Simulation summary

| Formula | Symmetry | Method | Result |
|---|---|---|---|
| ZrPd5Pt2 | No. 55 | DFT-r2SCAN | number of 4d electrons per zirconium atom in filled states 2.7; normalized first moment of the occupied Zr 4d projected density of states about E_F -3.30 eV; number of 4d electrons per palladium atom in filled states 9.3; normalized first moment of the occupied Pd 4d projected density of states about E_F -2.73 eV; number of 5d electrons per platinum atom in filled states 9.0; normalized first moment of the occupied Pt 5d projected density of states about E_F -3.05 eV |
| CsNa2PuCl6 | No. 146 | r2SCAN+rVV10 shifted to the HSE06 gap | direct absorption onset at α = 1 μm⁻¹ 6.03 eV; calculated energy difference ΔE (absorption onset minus band gap) 2.32 eV; direct absorption onset at α = 10 μm⁻¹ 6.26 eV; linear absorption coefficient (direct transitions, 589 nm) 0.00 per μm; ideal solar cell efficiency for a 0.5 μm thick absorber with direct absorption only 0.1 % |
| ScCrZn4 | F-43m | DFT-r2SCAN | volume-normalized absorption cross section of a small nanosphere in water (400–700 nm) 13 μm²/μm³; volume-normalized absorption cross section of a small nanosphere in water (700–1350 nm) 3.2 μm²/μm³ |
| Ni15Al4Sb | No. 123 | DFT-r2SCAN | incompressibility 199 GPa |
| LiYMg2S4 | No. 10 | DFT-r2SCAN | splitting of the top two valence bands 0.03 eV |
| La2Ni4ZnSn3 | No. 115 | DFT-r2SCAN | plasma energy 3.68 eV; root-mean-square Fermi velocity 3.97 ×10⁵ m/s; bulk resistivity × electron mean free path 15.5 ×10⁻¹⁶ Ω m²; ħω_p,min 3.00 eV; largest principal plasma frequency 3.97 eV; resistivity × MFP along the best axis 13.0 ×10⁻¹⁶ Ω m² |
| BaSrCa4 | F-43m | DFT-r2SCAN | modulus of rigidity 10.1 GPa; elastic modulus 24.6 GPa; Poisson ratio (ν) 0.22; crystallographic density D_x 2.08 g cm⁻³; bulk modulus 14.8 GPa; elastic anisotropy index Aᵁ 0.04 |
| Sc2AgSe | No. 63 | DFT-r2SCAN | imaginary part of the dielectric constant due to interband transitions at 0.5 eV 71; imaginary part of the dielectric constant due to interband transitions at 0.75 eV 41; imaginary part of the dielectric constant due to interband transitions at 1 eV 23; imaginary part of the dielectric constant due to interband transitions at 1.25 eV 19; imaginary part of the dielectric constant due to interband transitions at 1.5 eV 14; imaginary part of the dielectric constant due to interband transitions at 2 eV 7.6 |